Computed values

According to MACE-MPA-0 (machine-learned potential), a neutral vacant Au site (site 1 of 4) in Au4Ga3Sn3 (P3m1) (40-atom cell, from the pure elements) has a formation energy of 0.59 eV.

At the vdW-DF3-opt2 level, a neutral B interstitial in Cu9Zn2Ge (P4/mmm) (48-atom cell, from the pure elements) (remark: doubtful: it includes the strain energy of another functional's geometry) shows a formation energy of 2.24 eV.

At the DFT (LDA) level, a neutral O interstitial in Pt3Pd3GeSi2 (P3) (27-atom cell, from the pure elements) (remark: doubtful: it includes the strain energy of another functional's geometry) shows a formation energy of -0.48 eV.

According to DFT-HSE06, a neutral Al-on-Ge antisite defect in Y3Al4Ge2 (P31m) (27-atom cell, from the pure elements) (remark: doubtful: it includes the strain energy of another functional's geometry) has a formation energy of 0.74 eV.

At the LAK level, a neutral H interstitial in InGa2AlSb4 (I-42m) (32-atom cell, from the pure elements) (remark: doubtful: it includes the strain energy of another functional's geometry) shows a formation energy of 1.68 eV.

At the DFT-PBEsol level, a neutral vacant Se site in a sheet of WMoS3Se (36-atom cell, from the pure elements) shows a formation energy of 2.55 eV.

At the DFT-HSE06 level, a neutral vacant Ti site in CdTiO3 (Pmc21) (40-atom cell, from the pure elements) (remark: doubtful: it includes the strain energy of another functional's geometry) shows a formation energy of 16.58 eV.

According to DFT (LDA), a neutral vacant Ga site (next to 1 Ga and 3 Se) in ordered GaSe0.5S0.5 (R-3m) (32-atom cell, from the pure elements) (remark: doubtful: it includes the strain energy of another functional's geometry) has a formation energy of 2.47 eV.

According to DFT-HSE06, a neutral vacant Nb site in Nb2AuC (R-3m) (28-atom cell, from the pure elements) (remark: doubtful: it includes the strain energy of another functional's geometry) has a formation energy of 3.83 eV.

At the DFT-HSE06 level, a neutral vacant La site (6-fold site) in La8As3P3N (R-3m) (30-atom cell, from the pure elements) (remark: doubtful: it includes the strain energy of another functional's geometry) shows a formation energy of 5.56 eV.

According to GAM, a neutral Sn vacancy (site 6 of 6) in Sn6Ge5Si (P3m1) (36-atom cell, from the pure elements) (remark: doubtful: it includes the strain energy of another functional's geometry) has a formation energy of -0.45 eV.

At the PET-OMat-S (machine-learned potential) level, a neutral vacant Ga site (site 3 of 7) in Ga7P4AsSb2 (Cm) (28-atom cell, from the pure elements) shows a formation energy of 2.68 eV.

According to DFT-HSE06, a neutral P-on-Ga antisite defect (site 1 of 4) in Ga8NP7 (R3) (32-atom cell, from the pure elements) (remark: doubtful: it includes the strain energy of another functional's geometry) has a formation energy of 1.76 eV.

At the MACE-MPA-0 (machine-learned potential) level, a neutral vacant Mg site (site 2 of 4) in Mg4Sn3Ge3O16 (P3m1) (26-atom cell, from the pure elements) shows a formation energy of 9.19 eV.

At the SevenNet-0 (machine-learned potential) level, a neutral vacant Co site (14-fold site) in Ru2Co3Al5 (P4/mmm) (40-atom cell, from the pure elements) shows a formation energy of 1.14 eV.

According to MACE-MPA-0 (machine-learned potential), neutral interstitial C in Ti8C4O3 (C2/m) (30-atom cell, from the pure elements) has a formation energy of -1.69 eV.

According to r2SCAN+rVV10, a neutral F interstitial in TaW2SnS8 (Imm2) (24-atom cell, from the pure elements) (remark: doubtful: the cells may differ in a second way, such as a distortion that only some of them made, so their differences needn't come from the stated change) has a formation energy of -1.86 eV.

At the PET-MAD-S 1.6 (machine-learned potential) level, a neutral C interstitial in TiTe (P4/nmm) (32-atom cell, Ti-rich) (remark: doubtful: it includes the strain energy of another functional's geometry) shows a formation energy of 1.76 eV.

According to MS1, a neutral Sb-on-Al antisite defect (site 1 of 2) in In2GaAl3Sb6 (Pmm2) (48-atom cell, from the pure elements) (remark: doubtful: it includes the strain energy of another functional's geometry) has a formation energy of 1.85 eV.

At the MACE-MPA-0 (machine-learned potential) level, a neutral vacant O site (site 4 of 9) in BaPb2Ti3O9 (Pm) (30-atom cell, from the pure elements) shows a formation energy of 5.37 eV.

At the DFT (LDA) level, a neutral H interstitial in K2Na2SSe (P4mm) (24-atom cell, from the pure elements) (remark: doubtful: it includes the strain energy of another functional's geometry) shows a formation energy of 1.50 eV.

According to r2SCAN+SOC, a neutral vacant Ru site in TaNbRu4Co2 (P4/mmm) (32-atom cell, from the pure elements) (remark: doubtful: it includes the strain energy of another functional's geometry) has a formation energy of 2.38 eV.

According to AM05, a neutral Ga-on-Al antisite defect in ordered CaGa0.5Al0.5 (Cmcm) (32-atom cell, from the pure elements) (remark: doubtful: it includes the strain energy of another functional's geometry) has a formation energy of -0.28 eV.

According to DFT-PBEsol, a neutral As-on-Ga antisite defect (site 2 of 2) in ordered Ga0.375Al0.625As (Cm) (64-atom cell, from the pure elements) has a formation energy of 1.95 eV.

According to MACE-MPA-0 (machine-learned potential), a neutral vacant Sr site (site 1 of 2) in Sr3TiAl2O9 (P-3m1) (45-atom cell, from the pure elements) has a formation energy of 8.41 eV.

At the DFT-r2SCAN level, a neutral N interstitial in tI32-BaGe3 (32-atom cell, from the pure elements) shows a formation energy of 0.54 eV.

According to MACE-MPA-0 (machine-learned potential), a neutral Y-on-Mg antisite defect (next to 10 Mg and 2 Y) in Mg14YSn (P-6m2) (32-atom cell, from the pure elements) has a formation energy of 0.08 eV.

According to DFT-HSE06, a neutral Sr vacancy in SrLaAg2Ge2 (P-3m1) (24-atom cell, from the pure elements) (remark: doubtful: it includes the strain energy of another functional's geometry) has a formation energy of 3.95 eV.

At the DFT (LDA) level, a neutral O interstitial in KCrS2 (R3m) (28-atom cell, from the pure elements) (remark: doubtful: it includes the strain energy of another functional's geometry) shows a formation energy of -1.82 eV.

At the r2SCAN+SOC level, a neutral vacant Zr site in HfZrAu2Ge4 (P4mm) (32-atom cell, from the pure elements) (remark: doubtful: it includes the strain energy of another functional's geometry) shows a formation energy of 3.56 eV.

At the DFT (LDA) level, a neutral vacant O site (next to 3 Mg and 3 Ni) in Mg2NiO3 (P-3m1) (54-atom cell, from the pure elements) (remark: doubtful: it includes the strain energy of another functional's geometry) shows a formation energy of 4.71 eV.

At the MS-B86bl level, a neutral Bi-on-Mo antisite in MoBiF6 (R-3) (32-atom cell, from the pure elements) (remark: doubtful: it includes the strain energy of another functional's geometry) shows a formation energy of 0.22 eV.